Ce3ZrO8 (Pm-3m)
functional: MACE-MPA-0 (machine-learned potential)
remark: doubtful: the cell and its end members may not have kept one structure
mixing energy relative to CeO2 and ZrO2 in the Fm-3m structure: 18.02 meV/atom

W3Mo (Immm), (010) surface, 6.8 Å film
functional: DFT (PBE)
specific surface energy: 3.2 J/m²

lanthanum hexaboride(110) surface (Pm-3m), film thickness 5.8 Å
functional: DFT-LDA
average DOS within approximately ±0.2 eV of the Fermi level: 0.457 states/eV per atom

Mg2Sc2AlGaO8 (Pm)
functional: SevenNet-l3i5 (machine-learned potential)
GH: 66.40 GPa
Young's modulus E in the Hill approximation: 174.3 GPa
maximum zone-centre phonon frequency ω_max of the modelled cell: 665.1 cm-1
mixing energy relative to MgScGaO4 and MgScAlO4 in the R3m structure: 2.537 meV/atom
Poisson's ratio (Voigt–Reuss–Hill average): 0.313
speed of sound (longitudinal, polycrystalline): 8.003 km s⁻¹